First-principles data

ωB97M-V//ωB97X-D3(BJ) predicts that the gas-phase dissociative ionization e⁻ + BMe2(CH2tBu) → BMe2 + CH2tBu⁺ (rearranged) + 2 e⁻ (remark: not checked against measurements) has a thermochemical threshold Eth(0 K) of 10.68 eV.
B2GP-PLYP-D3(BJ)//ωB97X-D3(BJ) gives the gas-phase electron–MoCl4(NH2) collision process yielding the MoCl3(NH2)⁺ fragment ion, a neutral Cl atom and 2 free electrons (remark: not checked against measurements) a thermochemical threshold Eth(0 K) of 10.46 eV.
PBE0-D3(BJ)//ωB97X-D3(BJ) gives the gas-phase DI process e⁻ + RuCl(NH2) → 2e⁻ + RuCl⁺ + NH2 (remark: not checked against measurements) a thermochemical threshold Eth(0 K) of 11.21 eV.
CCSD(T)//ωB97X-D3(BJ) gives the gas-phase dissociative electron attachment e⁻ + InCl2(OH) → InCl(OH)⁻ + Cl (remark: not checked against measurements) a thermochemical threshold Eth(0 K) of 0.73 eV.